DFT results

compound; case; method; remark; initial-state Zn 1s core-level binding energy shift relative to the Zn average in the defect-free film [eV]; Zn 1s BE shift (initial state only, same atom, defective minus pristine) [eV]
non-crystalline InGaZnO4; "Zn atom (neighbours O at 1.91, 1.91, 1.97 and 2.39 Å; nearest metal Ga at 2.84 Å; 2.69 Å from the defect) at an O vacancy (charge +2; the missing O was bonded to 1 In, 1 Ga and 1 Zn; nearest metals In at 2.2 Å, Ga at 2.4 Å, Zn at 2.7 Å, Zn at 2.8 Å and In at 3.2 Å)"; r²SCAN; "not checked against measurements; a learned potential made the glass; without the cell's charged background, about 0.2 eV higher per unit of positive charge; with the core hole its sign may differ"; 0.69; 0.78